Computed values

Calculations on the dissociation of adsorbed COOH into adsorbed COH and O on W(110) with rev-vdW-DF2 (remark: not checked against measurements) yield a reaction energy at infinite separation of the adsorbed species of -1.68 eV.

Calculations on the reaction Ru(acac)(CO)2* → Ru(acac)(CO)* + CO* on Ru(10-15) (acac: acetylacetonate) with optB88-vdW//rev-vdW-DF2 (remark: this method puts whole depositions too far uphill) yield a reaction energy at infinite separation of the adsorbed species of -0.44 eV.

Calculations on the reaction star-C4* → CCC* + C* on Ni-terminated δ-Ni2Si(100) (axes b < a < c) (star-C4: three bare carbon atoms around a fourth) with RPBE//rev-vdW-DF2 (remark: not checked against measurements; the surface itself rearranges) yield a reaction energy at infinite separation of the adsorbed species of -0.36 eV.

With RPBE//r2SCAN+rVV10, we obtain for the reaction Ge2H6(g) → GeH3* + GeH3* (dissociative adsorption) at two bonded surface atoms (bare Ge and bare Ge) on otherwise H-covered Ge(110) (1.36 nm² cell) (remark: not checked against measurements; other bonds change too; the product isn't quite the equation's) an energy of the product relative to the separated reactants of 0.55 eV.

With optB88-vdW//rev-vdW-DF2, we obtain for the dissociation of adsorbed CH₂OH into adsorbed CH₂ and OH on the Si-terminated NiSi₂(111) surface (remark: not checked against measurements) a reaction energy at infinite separation of the adsorbed species of -0.91 eV.

Calculations on the reaction cyclo[C(CCH)CCHCHCHCH]* → cyclo[C(C)CCHCHCHCH]* + CH* on Mo(110) precovered with 10.7 O per nm² (in-plane cell area 1.12 nm²) with r2SCAN+rVV10//rev-vdW-DF2 (remark: not checked against measurements; the layer rearranges into a higher form than its reference, and a lower one may exist; the layer has a lower arrangement that the search missed) yield a reaction energy at infinite separation of the adsorbed species of -0.15 eV.

With rev-vdW-DF2//r2SCAN+rVV10, we obtain for the reaction O-H* + SiMe3(NMe2) → O-SiMe3* + HNMe2 (SiMe3(NMe2) = (dimethylamino)trimethylsilane) on methyl-terminated amorphous SiO₂ with residual OH (2.8 Si-CH₃ and 1.4 OH per nm²), a model of SiOCH (A = 1.45 nm² per cell) (remark: not checked against measurements; one patch of a glass that a learned potential made; the slab may have a lower form) a ΔE, separated reactants → adsorbed products of -1.33 eV, a ΔE_rxn (separated reactants → separated products) of -0.93 eV and a product desorption energy of 0.40 eV.

With ωB97M-V//r2SCAN+rVV10, we obtain for the reaction OH* + PhPO3H2 → C6H6O3P* + H2O (PhPO3H2 = phenylphosphonic acid) on amorphous HfO₂ with 6.7×10¹⁴ OH/cm² (A = 1.19 nm² per cell) (remark: not checked against measurements; one patch of a glass that a learned potential made) a ΔE, separated reactants → adsorbed products of -2.24 eV and an overall reaction energy, separated reactants to separated products (annealed surface) of -1.22 eV.